Computed values

Q: What does hybrid DFT (HSE06) give for orthorhombic CuNb5 [Cmmm, no. 65]?
A: The lowest optical phonon at the zone centre (negative if imaginary) is 103.0 cm⁻¹.